Crystal, Symmetry, Theory, Mean atomic volume [A^3/atom]
PdAu₃Sb₆, "P3m1, no. 156", MACE-MPA-0 (machine-learned potential), 25.2
CoNi₃Al₄, "P4/mmm, no. 123", r2SCAN meta-GGA, 11.7